Calculated properties

Formula & Symmetry & Case & Method & Mean atomic volume [Å3/atom] \\
\hline
tetragonal lead tin sulfide PbSn₄S₅ & I4/mmm & +0.75% isotropic strain within the (001) plane & r²SCAN & 25.2 \\
cubic Fe₄Co₃Pd intermetallic & Im3̄m & uniaxial strain ε = +1.5% along [111] & LDA & 11.3 \\